DFT results

α-cristobalite SiO2(101) with 4.9 single silanols per nm², band of the skeletal bend at C bonded to three C and Ru (mixed with the skeletal bend at Ru bonded to five C and two O; the 4th highest in wavenumber of 4 such; one mode per cell) at the reacting site after the step O-H* + Ru(EtCp)(dmpd) → O-Ru(dmpd)* + EtCpH (dmpd = 2,4-dimethylpentadienyl), 1.6 nm² cell by DFT-PBEsol (remark: not checked against measurements; the product may have lower forms; rough, from few k-points) => infrared intensity (per cell, summed over both in-plane directions) 0.2 km/mol